Computed values

compound, symmetry, functional, result
VMnAgCl6, "P-31c, trigonal", r2SCAN+U shifted to the HSE06 gap, refractive index at long wavelengths 1.94; electronic permittivity 3.75; refractive index at 589 nm 2.02; birefringence at long wavelengths 0.024; birefringence at 589 nm 0.030; onset of direct absorption at 1 per μm 2.46 eV
V2O11Se2, "C2/c, monoclinic", r2SCAN meta-GGA, r2SCAN gap without the coupling 2.45 eV
Sn2AuLa6, "P-62m, hexagonal", r2SCAN meta-GGA, theoretical band gap with spin-orbit coupling 0.00 eV
C9H14F6N3P, "P-1, triclinic", r2SCAN+rVV10, nearest neighbours (C–H) 1.08 Å; nearest neighbours (C–N) 1.15 Å; nearest neighbours (P–F) 1.61 Å
K3Na2InO4, P21/c, r2SCAN meta-GGA, "electrons per atom (filled shells, O 2p) 5.2; band centre from the valence band top (filled shells, O 2p) -0.73 eV"
RbCoNpS3, P21/m, r2SCAN+rVV10, electron mass (along [101]) 1.1 m_e; electron mass (along b) 17 m_e; electron mass (along [10−1]) 36 m_e
La12Ru6Bi, Im-3, r2SCAN meta-GGA, quadrupole coupling size (Ru) 67.1 MHz; highest NQR line (Ru) 17.8 MHz; field gradient Vzz (Bi) 0.00 ×10²¹ V/m²
Bi2Y2Sr2P, "I4/mmm, tetragonal", r2SCAN+rVV10, plasma frequency 2.39 eV; rms Fermi velocity 3.40 ×10⁵ m/s; resistivity times mean free path 33.0 ×10⁻¹⁶ Ω m²; lowest plasma frequency 0.98 eV; highest plasma frequency 2.84 eV; resistivity times mean free path along best axis 23.8 ×10⁻¹⁶ Ω m²